Calculated properties

TaPd3(100) surface (space group Pmmn), 9.1 Å thick film by HISS → E_vac − EF 4.73 eV
Fe3N2(001) surface (space group Pnma), 16.5 Å thick film by HISS (remark: doubtful: this k-mesh is coarse for a metal) → E_vac − EF 4.33 eV
Ta2RuCoSi2(11-20) surface (space group R-3m), 3.9 Å thick film by BEEF-vdW → E_vac − EF 4.24 eV
Ti2ZrMoTe8, freestanding sheet by HSE12s (remark: doubtful: this k-mesh is coarse for a metal) → E_vac − EF 5.19 eV
MgPtIn, (100)-oriented film, thickness ≈ 14 Å by GGA-PBEsol → E_vac − EF 3.99 eV
Au3Sb2, (0001)-oriented film, thickness ≈ 8 Å, Ni substituted for the outermost Au by PBEsol+SOC → E_vac − EF 4.42 eV
La2Rh3Zn(10-10) surface (space group P63/mmc), 9.6 Å thick film by v2-sregTM → E_vac − EF 2.94 eV
Fe3As (space group Pm-3m), (111) surface, 8.3 Å film by HSEsol (remark: doubtful) → E_vac − EF 4.60 eV